SrTe3(100) slab (P-421m, No. 113), film 15.5 angstroms in thickness; HSE06; calculated smallest direct gap 1.555 eV